Computed values

Formula & Case & Method & Remark & Bonded Si–O distance [Å] & Minimum bond distance r$_{min}$(Si–C) [Å] & Largest bonded Si–C distance [Å] & Interatomic distance of the Si-C bond (substrate to adsorbate) [Å] \\
\hline
amorphous SiO2 with 2.1 OSiMe3 and 2.1 OH per nm² & surface Si atom (bonded to O and 2 C, and to C of the adsorbate; 1.8 Å below the adsorbate-free surface's top heavy atom) beside reacted CO (turned into C2H3O (with CH3 from the slab, on Si)), coverage 0.69 per nm² & r2SCAN+rVV10 & one small patch, and a learned potential made the glass; the surface is metastable, as it has a lower form; other products may be lower & 1.65 & 1.85 & 1.86 & 1.92 \\